FeF3(01-12), fivefold site, reaction Fe(acac)3* → Fe vacancy + Fe(acac)3(g) at a top Fe atom (originally bonded to 5 F), 1.33 nm² cell by r2SCAN+rVV10 (remark: not checked against measurements; a state may be metastable; another spin state is close in energy; crowded by its periodic images) -> desorption energy of the etch product 3.42 eV